V<sub>Ga</sub>-Mn<sub>Ga</sub> in wurtzite GaN (P6<sub>3</sub>mc) (total magnetic moment 3 μB for q = -2 and 4 μB for q = -3) was studied in r2SCAN + one-dimensional multiphonon theory with HSE06 coupling (remark: such values missed their lab check badly, and real capture can be far faster), where its direct multiphonon capture cross-section at 300 K (electron capture at charge -2) equals 5.5e-20 cm². The Fe<sub>Hf</sub> defect in baddeleyite-type HfO<sub>2</sub> (total magnetic moment 6 μB for q = +2 and 5 μB for q = +1) was studied in HISS + one-dimensional multiphonon theory with HSE06 coupling (remark: the same atoms are lower as another defect; the spin is unsure; the host also self-traps holes; such values missed their lab check badly, and real capture can be far faster), where its direct multiphonon capture cross-section at 300 K (hole capture at charge +1) equals 2.9e-18 cm². Within HSE06 + one-dimensional multiphonon theory, the V<sub>Si</sub> defect in 3C-SiC (F-43m) (M<sub>tot</sub> = 2 μ_B at q = 0, M<sub>tot</sub> = 3 μ_B at q = -1, metastable state at q = 0) (remark: may be a broken-symmetry spin state; other routes probably dominate; such values missed their lab check badly, and real capture can be far faster) is found to have a direct multiphonon capture cross-section at 300 K (hole capture at charge -1) of 2.1e-20 cm², a direct multiphonon capture cross-section at 150 K (hole capture at charge -1) of 2.3e-20 cm², a direct multiphonon capture cross-section at 450 K (hole capture at charge -1) of 3.5e-20 cm², a direct multiphonon capture coefficient at 300 K (hole capture at charge -1) of 1.9e-13 cm³/s and an activation energy of the capture cross-section near 300 K (hole capture at charge -1) of 0.02 eV. The Os<sub>Si</sub> defect in β-Si<sub>3</sub>N<sub>4</sub> (total magnetic moment 1 μB for q = +1 and 0 μB for q = 0) was studied in HISS + one-dimensional multiphonon theory with HSE06 coupling (remark: from an extrapolated curve; such values missed their lab check badly, and real capture can be far faster), where its direct multiphonon capture cross-section at 300 K (hole capture at charge 0) equals 1e-21 cm². Within HISS + one-dimensional multiphonon theory with HSE06 coupling, Pt on Ga's site in InGaZnO4 (P2/m) (with its cations ordered, net spin 1 μB at charge 0 and 0 μB at charge -1) (remark: from an extrapolated curve; other routes probably dominate; such values missed their lab check badly, and real capture can be far faster) is found to have a direct multiphonon capture cross-section at 300 K (hole capture at charge -1) of 3.6e-21 cm².